We ran r²SCAN on Ta at the (10-13)[1-210] symmetric tilt grain boundary in hcp Ru (one solute atom per 0.67 nm²) (remark: not checked against measurements; the host has moments that may be an artifact) and found that its free-surface segregation energy from a substitutional site in bulk Ru (negative if bound) (solute left where the cleavage finds it) is -0.20 eV.